With r²SCAN+rVV10, we obtain for LuBiO4 (I-4m2) a total magnetic moment per atom of 0.0 μB per atom.